Calculated properties

According to r²SCAN on HSE06 geometries, Ca replacing Al neighboring Ca replacing Al in corundum (aluminium oxide) (charge -1, spin 1/2, about C1 symmetry, nucleus: O with 4 Al at 1.85 to 1.97 Å, 4.96 Å from the atom with the most spin) (remark: in a test radical the isotropic part was over 25% off the all-electron value) has a ¹⁷O hyperfine coupling (Axx + Ayy + Azz)/3 of -4.01 MHz and a ¹⁷O anisotropic HFCC A_aniso (A∥ = A_iso + 2A_aniso) of -3.69 MHz.
According to optB88-vdW on rev-vdW-DF2 geometries, an ordered monolayer of the alcohol C10H5F17O (R-OH → RO* + H*, R = 1H,1H,2H,2H-perfluorodecyl, H* on a surface anion) on bare tetragonal SrTiO3(001), TiO2-ended (2.2 molecules/nm², 2 per cell) (remark: not checked against measurements) has an energy change per molecule on reaction of the gas with the uncoated surface (negative if energy is released) of -2.59 eV.
According to harmonic transition-state theory on r²SCAN+rVV10//rev-vdW-DF2, the reaction Si2H6* → 2 SiH3* on Ni/Si-terminated NiSi(111) precovered with 1.9 acac per nm² (1.54 nm² cell, acac: acetylacetonate) (remark: the same calculation in rev-vdW-DF2 missed its lab check on clean surfaces' barriers; the path may rise further; only an estimate, as no saddle converged) has a log₁₀ of the forward rate constant kf (s⁻¹) at 200 °C of 7.1, a log₁₀ of the forward rate constant kf (s⁻¹) at 300 °C of 7.6, a log₁₀ of the forward rate constant kf (s⁻¹) at 400 °C of 8.0, a log10 of the reverse rate constant in s⁻¹ at 300 °C, per site at unit coverages of -3.2 and a log10(sr) at 300 °C, with sr the reactive sticking coefficient without blocking by the layer of -3.8.
According to PBEsol on rescaled r²SCAN geometries, a free-standing 0.45 nm diameter [111] nanowire of OsAl [Pm-3m] (6 atoms per repeat, as Al3Os3) has a g(EF), electronic density of states per atom at the Fermi level of 0.739 states/(eV atom).
According to DD-PBE0 on HSE06 geometries, Co on Hf's site in HfZrO4 [Pc] (polar orthorhombic phase, Hf and Zr in alternate (001) planes, charge -2, spin 3/2, about C1 symmetry, nucleus: Hf with 7 O at 2.04 to 2.30 Å, 3.71 Å from the atom with the most spin) (remark: hardly checked against measurements for such a metal; the isotropic part lacks core polarization) has an isotropic hyperfine coupling constant of ¹⁷⁷Hf of 0.89 MHz and a ¹⁷⁷Hf dipolar HFC A_dip (A∥ = A_iso + 2A_dip) of 0.11 MHz.
According to r2SCAN, F replacing C neighboring Ti replacing Si in 4H-carborundum (4H polytype, charge 0, C1 but nearly Cs symmetry, atom: the defect's F, with 1 Si and 1 Ti as neighbours) has a Si–F–Ti bond angle of 145 degrees.
According to r²SCAN on HSE06 geometries, C on Si's site next to Ge on Si's site in β-Si3N4 [P63/m] (charge +1, spin 1/2, about C1 symmetry, nucleus: C with 3 N at 1.38 to 1.40 Å, part of the defect, 2.55 Å from the atom with the most spin) has a net unpaired spin inside the atomic Voronoi polyhedron of -0.001 electrons.
According to PBEsol (partly with r²SCAN force constants) + T-matrix and Boltzmann transport, Cl replacing O in corundum-type gallia (direction-averaged, defect charge +1, carrier-phonon scattering not included) (remark: the same calculation in r2SCAN missed its lab check on dopants that give free carriers; the defect's scattering is probably a little low) has a kL (300 K, defect conc. 1e17 cm⁻³) of 15.2 W m⁻¹ K⁻¹, a kL (300 K, defect conc. 1e18 cm⁻³) of 15.2 W m⁻¹ K⁻¹, a lattice heat conductivity for 1 × 10¹⁹ defects per cubic centimeter at room temperature of 15.1 W m⁻¹ K⁻¹, a κL at room temperature with 1 × 10²⁰ defects/cm³ of 13.9 W m⁻¹ K⁻¹ and a lattice thermal conductivity at room temperature for a defect concentration of 1 × 10²¹ cm⁻³ of 9.29 W m⁻¹ K⁻¹.
According to a mean-field microkinetic model on optB88-vdW//rev-vdW-DF2 (worse than guessing on published processes), thermally activated ALD of MoSi2 on the silicon-terminated (10-11) plane of its hexagonal form, dosing MoI4 and then SiH4 (doses: 10 Pa for 2 s then 100 Pa for 10 s, with 5 s purges) (remark: this model missed its lab check; growth from the precursor alone may be false; saturation is unsure, as dense layers rebuild the surface; self-limited growth, off the film's composition) has a net growth per cycle (GPC) of Mo at 100 °C of 0.80 atoms/nm² and a net growth per cycle (GPC) of Si at 100 °C of 0.32 atoms/nm².
At the HSE06 level, Ti migration by the interstitial mechanism in cubic Sc2O3 [Ia-3] (path: the lowest for long-range travel, charge +2) (remark: the supercell may bias an open shell's anisotropy; not checked against measurements) shows a strain derivative of the migration barrier for biaxial strain in the (001) plane (tensile positive), minimum over orientations of -258 meV/%, a biaxial strain sensitivity of the activation energy for migration, (001) plane, tension positive, signed maximum over orientations of 111 meV/%, a minimum strain derivative of the migration barrier over orientations, uniaxial stress along [110] (tensile strain positive) of -204 meV/% and a maximum strain derivative of the migration barrier over orientations, uniaxial stress along [110] (tensile strain positive) of 109 meV/%.
According to r²SCAN ΔSCF on HSE06 geometries, a Hf atom (bonded to 6 O at 2.01 to 2.22 Å; 2.2 Å from the defect's centre; 1.1 Å into the orthorhombic Hf0.5Zr0.5O2 from the interface) at an O vacancy (charge +2; at the interface) in a stack of orthorhombic Hf0.5Zr0.5O2(100) on amorphous Al2O3 (remark: atoms' shifts narrowly missed their lab check; one small model of the interface; the alloy is an ordered stand-in; the frozen core made Hf's shifts 21% too large in test molecules) has a Hf 4f core-level shift relative to the same atom in the defect-free structure of 0.83 eV.
According to PBEsol (partly with r²SCAN force constants) + T-matrix and Boltzmann transport, As replacing Zn in ZnTe (zinc telluride) [F-43m] (q = +1, n_def = 1 × 10²⁰ cm⁻³, no scattering by free carriers) (remark: the same calculation in r2SCAN missed its lab check on dopants that give free carriers; the defect's scattering is probably a little low; from a small supercell, whose images affect the defect strongly) has a reduction in lattice thermal conductivity at room temperature of 58 % and a Δ(1/κ) at room temperature of 64 m K/kW.